Calculated properties

According to r²SCAN+rVV10, orthorhombic BeB2O4 [Iba2] has a shear modulus of 30 GPa and a modulus of elasticity of 76 GPa.

According to GGA-PBE, NbFeP [Pnma] has a shear modulus of 139.1 GPa and a modulus of elasticity of 352 GPa.